Simulation summary

* NbW<sub>2</sub>MoTe<sub>8</sub> in P3m1, neutral niobium antisite on the tellurium site (Nb<sub>Te</sub>) (site 4 of 8), 36-atom cell: OFR2 density of states within about 0.4 eV of the Fermi level 0.343 states/eV per atom
* In3SbS6 in P21/m: r2SCAN lattice constant a 10.79 Å, lattice constant b 3.879 Å, lattice constant c 12.63 Å